formula & symmetry & system & method & remark & result \\
\hline
CSi$_5$ & P3m1, no. 156 & neutral Si-site vacancy (V$_{Si}$) (site 2 of 5), 24-atom host supercell & PBEsol & - & mean outward displacement of first-shell atoms from the defect site -0.426 Å; largest displacement of a host atom 0.450 Å \\
ThGaSi & I-4m2 & - & PBEsol & - & mean density of states in a window of roughly ±0.4 eV centred on E$_F$ 0.666 states/eV per atom \\
FeCo & Cmmm, no. 65 & neutral Fe-site vacancy (V$_{Fe}$), 32-atom host supercell & PBEsol & - & mean density of states in a window of roughly ±0.4 eV centred on E$_F$ 0.904 states/eV per atom; spin polarization near E$_F$ -60.65 %; total spin magnetic moment of the cell 67.28 μB; largest atomic spin magnetic moment 2.682 μB \\
AlMg & R$\bar{3}$m, no. 166 & Sn atom occupying an Al lattice site (Sn$_{Al}$), 1 in every 16 substituted & optB88-vdW & doubtful: it includes the strain energy of another functional's geometry & substitution energy E$_{sub}$ -0.09 eV \\